DFT results

HISS run on tetragonal PtTl2Cl5Br in No. 107 finished: calculated smallest direct gap = 3.390 eV
DFT-r2SCAN run on trigonal GaNi3LaB in No. 162, neutral V_La (next to 6 B, 2 La and 12 Ni), calculated in a cell of 36 atoms finished: density of states within about 0.4 eV of the Fermi level = 0.462 states/eV per atom
DFT-PBEsol run on tetragonal ZnPt6Sb in No. 123, neutral V_Pt (next to 8 Pt, 2 Sb and 2 Zn), 32-atom simulation cell, with respect to the elemental phases finished: defect formation energy = 0.98 eV
DFT (LDA) run on tetragonal Ir3Hf2Mg in No. 123 (remark: doubtful: it includes the strain energy of another functional's geometry) finished: energy of formation = -0.76 eV per atom
PET-OMAD-S (machine-learned potential) run on cubic Nb3Sb2Te5 in No. 217, Bi_Te (4-fold site), on 1 of 20 sublattice sites finished: substitution energy = 0.80 eV
DFT-r2SCAN run on tetragonal Zn2AuTi in No. 123 finished: density of states within about 0.4 eV of the Fermi level = 0.794 states/eV per atom
HSE03 run on tetragonal Sn3InTe4 in No. 123 finished: density of states within about 0.4 eV of the Fermi level = 0.224 states/eV per atom
DFT-PBEsol run on monoclinic ZnCu3 in No. 12, neutral V_Zn, 32-atom supercell, Zn-rich conditions (remark: doubtful) finished: defect formation energy = 1.58 eV